{"formula": "GePb3C3Sn", "sg": "Amm2, #38", "xc": "PET-OMat-S (machine-learned potential)", "heat of formation [eV/atom]": 1.18}
{"formula": "indium aluminum gallium telluride (In2AlGaTe6)", "sg": "P1, #1", "xc": "PBEsol+D3(BJ)", "remark": "doubtful: it includes the strain energy of another functional's geometry", "heat of formation [eV/atom]": -0.22}
{"formula": "Ti-Rh-Pt compound Ti3Rh2Pt", "sg": "P4/mmm, #123", "xc": "DFT-r2SCAN", "heat of formation [eV/atom]": -0.84}
{"formula": "ScSbO4", "sg": "P2/c", "xc": "TPSS", "remark": "doubtful: it includes the strain energy of another functional's geometry", "heat of formation [eV/atom]": -2.41}
{"formula": "GaAlSb2", "sg": "P21/m", "xc": "r2SCAN-L", "heat of formation [eV/atom]": -0.13}
{"formula": "Sc4Se3O4", "sg": "Amm2, #38", "xc": "OFR2", "heat of formation [eV/atom]": -2.77}
{"formula": "ZrWN2", "sg": "P-6", "xc": "SCAN+rVV10", "remark": "doubtful: it includes the strain energy of another functional's geometry", "heat of formation [eV/atom]": -1.18}
{"formula": "strontium titanium nickel arsenide (SrTiNiAs2)", "sg": "I-4m2, #119", "xc": "DFT-r2SCAN", "heat of formation [eV/atom]": -1.02}